compound; symmetry; system; functional; remark; result
InGaAlAs3; Imm2, no. 44; -; PET-OMAD-S+D3(BJ) (machine-learned potential); without LO-TO splitting; ω_max(Γ) 364 cm^-1
Mg3Zn2O5; Immm; (010) surface, 8.6 Å film; HSE06@PBE; -; calculated minimum direct energy gap 4.030 eV
BiTeCl; P63mc; neutral Te vacancy, under +1.6% of biaxial strain in the (0001) plane (on the ordered crystal's own axes), 24-atom cell; HSE06; -; calculated energy gap between occupied and unoccupied states 1.146 eV
AlGa2As3; I-4m2, no. 119; -; PBE; -; "lattice constant a 4.077 angstrom; cell parameter along the c axis 17.23 angstrom"